Simulation summary

rVV10 gives CrNbS4 in P-6m2 (at 4 GPa) (remark: doubtful) a change in cell volume of -6.622 %. PBE+D3(BJ) predicts that WMoS2Se2 in R3m (at 2 GPa) has a change in cell volume of -3.415 %. PBE+D3(BJ) gives MoReS4 in R3m (at 4.5 GPa) a change in cell volume of -6.639 %. DFT (PBE) predicts that BaCaO6Zr2 in P4/mmm (at 2.5 GPa) has a change in cell volume of -1.575 %. rev-vdW-DF2 predicts that h-boron nitride (at 2 GPa) has a change in cell volume of -4.627 %. PBE+D3(BJ) predicts that W3MoS8 in P-6m2 (at 8 GPa) has a change in cell volume of -9.326 %. PBE+D3(BJ) predicts that TaAsCl in R3m (at 0.5 GPa) has a change in cell volume of -1.034 %. r2SCAN meta-GGA gives HfO6Sr2Zr in P4/mmm (at 8 GPa) a change in cell volume of -4.132 %. DFT (PBEsol) predicts that KNaS6Ta2 in P4/mmm (at 2 GPa) has a change in cell volume of -2.105 %. PBE+D3(BJ) gives AlAs3B2 in P-3m1 (at 3 GPa) a change in cell volume of -4.330 %. DFT (PBEsol) gives Ba2Cl4I2Mg in I4/mmm (at 1 GPa) a change in cell volume of -4.093 %. DFT (PBEsol) predicts that Hf2Nb2TiC5 in I4mm (at 2 GPa) has a change in cell volume of -0.700 %. PBE+D3(BJ) gives MoReS2Se2 in P3m1 (at 1.5 GPa) a change in cell volume of -2.491 %. DFT (PBE) predicts that NPTi2 in P4/mmm (at 3 GPa) has a change in cell volume of -1.659 %. PBE+D3(BJ) gives zinc germanium nitride in P-6m2 (at 6 GPa) a change in cell volume of -6.759 %. rev-vdW-DF2 predicts that B3Ga3N4P2 in P3m1 (at 1.5 GPa) has a change in cell volume of -3.442 %.